Simulation summary

When Nb7Ni [Im-3m] (on the lattice of V7Ni) is calculated with BEEF-vdW, the net spin moment is 0.00 μ_B/atom.
When Fe2PdAlC [P4/mmm, No. 123] is calculated with DFT-LDA (remark: doubtful), the bulk modulus K is 223 GPa.
We ran DFT (PBEsol) on TeSe3O [P1, No. 1] (biaxial ε_∥ = +3%, (001) plane) and found that its unit cell dimension a is 4.182 Å, its lattice parameter b is 6.425 Å, its c lattice constant is 9.650 Å, its density is 5.045 g/cm3, its nearest-neighbor distance averaged over all atoms is 2.229 Å and its distance from selenium to the closest atom in its first coordination shell is 2.327 Å.
When Ag2MnSiS4 [I-42m, No. 121] (magnetic configuration: parallel) is calculated with DFT-LDA, the computed bandgap is 0.47 eV.
We ran PET-MAD-S 1.6 (machine-learned potential) on Hf2RhPd3 [P4mm, No. 99] and found that its shear modulus (VRH average) is 38.44 GPa, its Hill Young's modulus E_H is 106.9 GPa, its elastic tensor component C11 is 189.9 GPa, its elastic tensor component C12 is 178.5 GPa, its elastic tensor component C13 is 126.0 GPa and its elastic tensor component C33 is 220.1 GPa.
We ran optB88-vdW on La2CoLiC [P4/mmm, No. 123] and found that its V/N is 21.0 Å3/atom.
We ran GLLB-SC on CaZn2O3 [P3m1, No. 156] (under an applied pressure of 6 GPa) (remark: doubtful) and found that its hole effective mass (harmonic mean over directions) is 1.426 mₑ.
When BaCaCu4O6 [P21/m, No. 11] is calculated with BEEF-vdW (remark: doubtful: the gap is so narrow that the bands may be inverted), the conduction-band effective mass is 1.08 mₑ.